Calculated properties

Formula; Symmetry; System; Functional; Remark; Result
SiO2 (amorphous, dried, strained exposed Si, 1.4 free OH/nm²); -; reaction SnCl4 → SnCl3* + Cl*, 1.45 nm² of surface per supercell; r2SCAN+rVV10; "one patch of a glass that a learned potential made; the slab has a lower form"; Cl–Si bond length of the newly formed bond in the product 2.05 Å
Si; -; point defect H_i, net magnetization 1 μB (q = 0), 0 μB (q = -1), metastable geometry for q = 0; r2SCAN + one-dimensional multiphonon theory with HSE06 coupling; "one charge is never the lowest (negative U); from an extrapolated curve; other routes probably dominate; such values missed their lab check badly, and real capture can be far faster"; σp(T = 300 K) for direct multiphonon capture of a hole at a defect of charge -1 3.1e-14 cm²
orthorhombic Hf0.5Zr0.5O2(100) on amorphous Al2O3; -; "Hf atom (bonded to 7 O at 2.07 to 2.29 Å; 1.0 Å into the orthorhombic Hf0.5Zr0.5O2 from the interface) in a stack"; PBEsol ΔSCF on HSE06 geometries; "atoms' shifts narrowly missed their lab check; one small model of the interface; the alloy is an ordered stand-in; the frozen core made Hf's shifts 21% too large in test molecules"; "ΔEB(Hf 4f) relative to the average in the orthorhombic Hf0.5Zr0.5O2 interior 0.20 eV; initial-state part of the Hf 4f shift (relative to the mean line inside the orthorhombic Hf0.5Zr0.5O2) 0.12 eV; final-state (screening) part of the Hf 4f shift (relative to the mean line inside the orthorhombic Hf0.5Zr0.5O2) 0.08 eV"
reaction MoCp(CO)* → Mo(CO)* + (Cp)* on Mo(111); -; -; RPBE//rev-vdW-DF2; this method puts whole depositions too far uphill; surface reaction energy ΔE, each adsorbate in its own cell 0.10 eV
Σ9 (110)/(-7-78)[1-10] asymmetric tilt grain boundary in bcc W; -; -; r2SCAN; this method missed its lab check; "GB energy 2.96 J/m2; interfacial excess volume per unit area 0.31 Å"
amorphous InGaZnO4 with a low mass density of 5.24 g cm⁻³; -; "In atom (neighbours O at 2.12, 2.18, 2.19, 2.28 and 2.50 Å; H at 1.83 Å; nearest metal Ga at 2.92 Å; 1.83 Å from the defect) at interstitial H (charge -1; as H on metal; nearest metals In at 1.8 Å, Zn at 2.0 Å, Zn at 2.4 Å, Zn at 2.5 Å and In at 3.2 Å)"; r2SCAN; "not checked against measurements; a learned potential made the glass; usually not the lowest form at this charge; without the cell's charged background, about 0.2 eV higher per unit of positive charge; with the core hole its sign may differ"; "ΔEB(In 1s, initial state) with respect to the pristine-film In average -0.07 eV; In 1s binding energy shift in the initial-state approximation, relative to the same atom without the defect -0.54 eV"
additional antimony atom in the amorphous InGaZnO4 matrix; -; net charge +5, mean of the cells; HSE06 on r2SCAN geometries; "not checked against measurements; a learned potential made the glass; a saddle is unconfirmed; a lower path may be missing"; activation barrier for moving 10 Å from the ground-state site 5.79 eV
β-Si3N4(0001) termination carrying 6.0 NH2 + 6.0 NH per nm²; -; "surface N atom (bonded to 2 H and Si, and to Hf of the adsorbate; 0.1 Å above the adsorbate-free surface's top heavy atom) beside the adsorbed product of the step N-Hf(NMe2)3* + NH3 → N-Hf(NH2)(NMe2)2* + HNMe2 (earlier: Hf(NMe2)4 binds at N-H and loses NMe2 as HNMe2), surface concentration Γ = 0.67 nm⁻²"; r2SCAN+rVV10; the product may have lower forms; "minimum N–H bond length 1.01 Å; distance from N to its farthest bonded H neighbor 1.02 Å; bond length d(N-Si) 1.76 Å; surface–adsorbate N–Hf bond length 2.55 Å"
bare (0001) surface of α-Al2O3; -; "surface Al atom (bonded to 3 O, and to N of the adsorbate; 0.5 Å above the adsorbate-free surface's top heavy atom) beside the adsorbed product of the step SiMe2(NMe2)2 → SiMe2(NMe2)* + NMe2*, surface concentration Γ = 0.73 nm⁻²"; PBEsol ΔSCF on r2SCAN+rVV10 geometries; "its lab check passed, but had no case like this; the product may have lower forms"; Al 2p3/2 chemical shift referenced to the substrate's own Al 2p3/2 line -1.38 eV
the reaction cyclo[CH(O)CHCH2CHCHCH]* + O* → cyclo[CH(O)CHCHCHCHCH]* + OH* on Ir(111); -; -; r2SCAN+rVV10//rev-vdW-DF2; the same calculation in rev-vdW-DF2 missed its lab check; reaction barrier referenced to the separately adsorbed reactants 1.69 eV
polar orthorhombic HfO2; Pca2_1; point defect P_O, 4a site, nearest neighbours 3 Hf + 1 O, d_avg = 2.21 Å; r2SCAN; -; "phosphorus Bader net charge at a total defect charge of +7 3.79 e; phosphorus Bader net charge at a total defect charge of +3 1.04 e; phosphorus Bader net charge at a total defect charge of +1 -0.28 e; phosphorus Bader net charge at a total defect charge of 0 -0.96 e; phosphorus Bader net charge at a total defect charge of -1 -1.38 e"
CH3NCH on Si-terminated Mo5Si3(110); -; -; optB88-vdW//rev-vdW-DF2; the same calculation in rev-vdW-DF2 missed its lab check; formation energy relative to CH4(g), NH3(g) and H2(g) 1.45 eV